Simulation summary

We ran DFT-HSE06 on the bismuth tin telluride Bi2Sn2Te5 in P-3m1 and found that its formation energy is -0.27 eV per atom.
When the barium europium silicide BaEuSi4 in P-3m1 is calculated with DFT-r2SCAN, the largest atomic moment is 6.75 μB, the magnetisation is 0.00 T, the size of the spin polarisation at Fermi level is 0.0 % and the lead of parallel spins over the best other order is -2 meV per magnetic atom.
When the cobalt rhenium oxide Co3ReO6 in P-1 is calculated with r2SCAN+U, the calculated band gap is 0.33 eV.
When Mn2Rh4Se3S5 in Pm is calculated with DFT-r2SCAN, the magnetic moment is 0.00 μB per atom.
We ran DFT-r2SCAN on Y4Pt3Zn in Imm2 and found that its density is 9.24 g/cm³, its energy above competing phases is 23 meV/atom, its cohesive energy is 5.46 eV/atom and its states at Fermi level is 0.65 per eV per atom.
We ran PBE0 on Ba4Bi3F17 in R-3 and found that its magnetic moment is 0.00 μB per atom.
When the manganese technetium oxide MnTcO3 in R3c (double counting: following, kelvin: 600) is calculated with PBEsol+DMFT at 600 K, paramagnetic, the gap of the paramagnet by DMFT is 1.6 eV, the paramagnet's largest lasting local moment along one axis by DMFT is 4.8 μB and the largest instantaneous local moment along one axis by DMFT is 4.84 μB.
We ran DFT-r2SCAN on K2PdF6 in P-3m1 and found that its shear modulus is 16 GPa and its Young's modulus is 41 GPa.